First-principles data

According to PBE, the (11$\bar{2}$0) ordered Mg$_{0.25}$Hg$_{0.25}$Zn$_{0.5}$O surface [No. 156] (5.0 Å thick film) has an electron affinity of 4.4 eV.

At the r2SCAN level, the (11$\bar{2}$0) Be$_2$CaAs$_2$ surface [No. 164] (3.9 Å thick film) shows an electron affinity of 2.3 eV.

According to PBE, the (11$\bar{2}$0) Cd$_2$HgS$_2$Se surface [No. 156] (4.3 Å thick film) has an electron affinity of 4.1 eV.

At the PBEsol level, the (010) Sn$_2$PbBaS$_4$ surface [No. 12] (6.3 Å thick film) shows an electron affinity of 3.3 eV.

Experimentally, CdS (P63mc) has an electron affinity of 4.5 eV (n-type). At the HSE06@PBE level, the (10$\bar{1}$0) wurtzite cadmium sulfide surface [No. 186] (3.6 Å thick film) shows an electron affinity of 3.5 eV.

At the PBE level, the (11$\bar{2}$0) ordered Sn$_{0.25}$Ge$_{0.75}$ surface [No. 160] (hydrogen-terminated film, 12.7 Å thick) shows an electron affinity of 4.2 eV.

According to PBEsol+D3(BJ), a two-dimensional structure of ordered In$_{0.75}$Ga$_{0.25}$Se$_{0.75}$S$_{0.25}$ [No. 6] (1 layer thick) has an electron affinity of 4.5 eV.

According to HSE06, the (010) Na$_2$KCl$_3$ surface [No. 71] (11.8 Å thick film) has an electron affinity of 1.2 eV.

At the PBE level, a two-dimensional structure of ordered AsSbBr$_{2.5}$Cl$_{0.5}$I$_3$ (remark: doubtful) shows an electron affinity of 4.2 eV.

At the PBE level, the (11$\bar{2}$0) ordered Hg$_{0.8}$Zn$_{0.2}$Se surface [No. 160] (6.4 Å thick film) shows an electron affinity of 4.4 eV.

According to PBE+D3, a two-dimensional structure of indium oxychloride (InOCl) [No. 59] (1 layer thick) has an electron affinity of 5.1 eV.

At the LDA level, the (100) ordered In$_{0.5}$Al$_{0.5}$N surface [No. 31] (6.6 Å thick film) shows an electron affinity of 4.6 eV.

In experiments on Si3N4 (amorphous), the electron affinity is 2.1 eV. According to HSE06, the (0001) surface of beta-Si3N4 [P63/m] (4.4 Å film) has an electron affinity of 4.1 eV.

According to PBEsol, the (11-20) surface of CsLuS2 [P63/mmc] (7.9 Å film) has an electron affinity of 1.7 eV.

According to HSE06@PBE, the (001) surface of GeSi4 [C2/m] (8.3 Å film, hydrogen-capped) has an electron affinity of 3.3 eV.

According to PBE, a two-dimensional structure of ordered W$_{0.5}$Mo$_{0.5}$Se$_2$ has an electron affinity of 3.6 eV.

At the LDA level, a two-dimensional structure of GeSb$_2$SeTe$_3$ [No. 160] (1 layer thick) (remark: doubtful) shows an electron affinity of 4.3 eV.

According to rSCAN, the (0001) TlMo$_3$Te$_3$ surface [No. 176] (9.2 Å thick film) has an electron affinity of 4.4 eV.

At the PBEsol level, the (11-20) surface of Hg2SSe [P3m1] (8.5 Å film) shows an electron affinity of 4.7 eV.

Experimentally, BaO (Fm-3m) has an electron affinity of 0.57 eV. According to PBE, the (110) rock-salt barium oxide surface (5.9 Å thick film) has an electron affinity of 1.6 eV.

According to r2SCAN+rVV10, a two-dimensional structure of ordered InSe$_{0.5}$S$_{0.5}$ [No. 160] (1 layer thick) (remark: doubtful) has an electron affinity of 4.2 eV.

According to PBE, the (010) Cd$_2$MgSeTe$_2$ surface [No. 8] (11.2 Å thick film) has an electron affinity of 3.9 eV.

At the r2SCAN level, the (11$\bar{2}$0) Al$_3$GaN$_3$P surface [No. 156] (6.6 Å thick film) shows an electron affinity of 3.6 eV.

At the PBEsol level, a two-dimensional structure of Zr$_3$Se$_4$S$_2$ shows an electron affinity of 5.2 eV.

According to r2SCAN, the (100) ZnHgCdTe$_3$ surface [No. 44] (9.0 Å thick film) has an electron affinity of 3.9 eV.

At the PBE level, a slab model of the (10$\bar{1}$0) surface of zinc sulfide (ZnS) (~13 Å thick, outermost S replaced by O) shows an electron affinity of 4.0 eV.

Experimentally, Al2O3 (amorphous) has an electron affinity of 3 eV. According to PBE, the (001) θ-alumina surface (11.0 Å thick film) has an electron affinity of 3.8 eV.

According to LDA, the (11-20) surface of InGaSbAs [P3m1] (6.4 Å film) has an electron affinity of 4.8 eV.

According to rev-vdW-DF2, a two-dimensional structure of ordered Sb$_2$S$_{0.5}$Se$_{1.5}$Te [No. 8] (1 layer thick) (remark: doubtful) has an electron affinity of 5.1 eV.

Measurements on SiO2 (amorphous) find an electron affinity of 0.9 eV (300 K, approximate). According to MS2, a (100)-oriented surface of stishovite (silica) (6.4 Å thick film) has an electron affinity of 4.0 eV.

According to LAK, the (10-10) surface of PbSnS2 [R-3m] (5.9 Å film) has an electron affinity of 3.8 eV.

According to PBEsol, the (010) ordered Sn$_{0.125}$Si$_{0.875}$ surface [No. 35] (hydrogen-terminated film, 9.5 Å thick) has an electron affinity of 3.9 eV.